Simulation summary

tin diselenide, sheet, bilayer, parallel stacking, Se above subsurface Se by HSE06@PBE => computed direct band gap 1.547 eV